{"formula": "InGaB2N4", "sg": "P3m1", "xc": "r2SCAN meta-GGA", "remark": "doubtful", "static dielectric constant": 14.7}
{"formula": "MgCdSeTe", "sg": "P3m1", "xc": "DFT (PBEsol)", "remark": "doubtful: the k-mesh, or the interpolation on it, may be too coarse", "static dielectric constant": 9.5}
{"formula": "Sr2SiCN4", "sg": "C2/m", "case": "-2.4% biaxial (001) strain at constant perpendicular cell length", "xc": "DFT (PBEsol)", "static dielectric constant": 8.5}
{"formula": "rock-salt magnesium sulfide", "sg": "Fm-3m", "xc": "DFT (PBEsol)", "static dielectric constant": 14.5, "observed": "static permittivity 11 (rock salt)"}
{"formula": "CsHSb2MoO9", "sg": "P2_1/c", "xc": "DFT (PBEsol)", "static dielectric constant": 11.7}
{"formula": "C4H5N3Se5", "sg": "P-1", "xc": "r2SCAN+D3(BJ)", "static dielectric constant": 7.2}
{"formula": "Ga2Hf2O7", "sg": "C2/m", "xc": "DFT (PBEsol)", "static dielectric constant": 21.5}
{"formula": "LiSb3O4Br2", "sg": "Amm2", "xc": "r2SCAN+D4", "static dielectric constant": 38.5}
{"formula": "magnesium antimonate", "sg": "P-31m", "xc": "DFT (PBEsol)", "static dielectric constant": 10.1}
{"formula": "BaMgS2", "sg": "Pmmn", "xc": "DFT (PBEsol)", "static dielectric constant": 14.1}
{"formula": "rhombohedral double perovskite Ba2BiTaO6", "case": "pressurized to 6 GPa", "xc": "DFT (PBEsol)", "static dielectric constant": 52.5}
{"formula": "CaLaPTe", "sg": "R3m", "xc": "SG4", "remark": "doubtful", "static dielectric constant": 19.2}